Computed values

| Crystal | Space group | Method | net spin moment [μB/atom] |
|---|---|---|---|
| Hf4CN2S2 | P-3m1 | r²SCAN+rVV10 | 0.00 |
| Li4Cd3ZnP4 | P-43m | r2SCAN meta-GGA | 0.00 |